When Co2Ge [Pnma] (spins ferromagnetic) is calculated with HSE12s, the net magnetization is 1.0 μ_B/atom. When intermetallic FeCoPt$_5$ [R3m, No. 160] (uniaxially strained by +1.5% along [0001]) is calculated with BLYP, the net magnetization is 0.9 μ_B/atom. We ran rMS-RPBEl on Nb4CrMn3 [P4/mmm] and found that its net magnetization is 0.0 μ_B/atom. We ran PBEsol on Ca$_2$V$_3$O$_8$ (calcium vanadium oxide) [C2/m, No. 12] ((001)-plane biaxial strain: +0.75%) and found that its net magnetization is 0.2 μ_B/atom. When HfZrMoSe$_6$ (hafnium zirconium molybdenum selenide) [R3, No. 146] is calculated with TASK, the net magnetization is 0.2 μ_B/atom. When intermetallic CrPt$_9$Au$_2$ [P4/mmm, No. 123] is calculated with LDA, the net magnetization is 0.2 μ_B/atom. When intermetallic RuFeCoGa [P4$_2$/mmc, No. 131] is calculated with HSE06, the net magnetization is 1.2 μ_B/atom. We ran MGGAC on ScCo$_2$TaO$_6$ (scandium cobalt tantalum oxide) [R3, No. 146] and found that its net magnetization is 0.0 μ_B/atom. We ran OFR2 on CrPd5P [P4/mmm] and found that its net magnetization is 0.5 μ_B/atom. When intermetallic Fe$_3$Co$_4$Pt$_3$ [P3m1, No. 156] is calculated with HSE06, the net magnetization is 1.8 μ_B/atom. We ran HSE06 on Fe2InSi [P4/mmm] (remark: doubtful: the cell isn't fully relaxed) and found that its net magnetization is 1.2 μ_B/atom. We ran r2SCAN on Hf$_3$Zr$_2$MnGaSb$_2$ [Amm2, No. 38] (ferromagnetic (100) sheets with alternating magnetization) and found that its net magnetization is 0.0 μ_B/atom. When ScFeC2 [Amm2] is calculated with r2SCAN, the net magnetization is 0.4 μ_B/atom. When lead manganese tungstate [C2/m] (spins parallel) is calculated with r2SCAN, the net magnetization is 0.5 μ_B/atom. When intermetallic FePt$_2$Zn [P4/mmm, No. 123] ((001)-plane biaxial strain: -1.2%) is calculated with PBEsol+SOC, the net magnetization is 0.8 μ_B/atom. When L12 VPd$_3$ ((001)-plane biaxial strain: -0.5%) is calculated with PBEsol+SOC, the net magnetization is 0.3 μ_B/atom.